Simulation summary

PdPt5Sn2 (I4/mmm) | DFT (PBEsol) | E_f -0.44 eV atom⁻¹
YN2 (C2/c) | BLYP | E_f -0.80 eV atom⁻¹
Ti4RhIn (P4/mmm) | DFT (r2SCAN) | E_f -0.43 eV atom⁻¹
AuLi3 (Pm-3m) | DFT (r2SCAN) | E_f -0.35 eV atom⁻¹
AuGaTe2 (I-42d) | MACE-MPA-0 (machine-learned potential) | E_f -0.26 eV atom⁻¹
CdSnGeO4 (Pmc2_1) | DFT (r2SCAN) | E_f -1.40 eV atom⁻¹
MgCdZnSe3 (R3m) | hybrid DFT (HSE06) | E_f -1.00 eV atom⁻¹
Ba2Mg3Al (R-3m) | DFT (r2SCAN) | E_f -0.11 eV atom⁻¹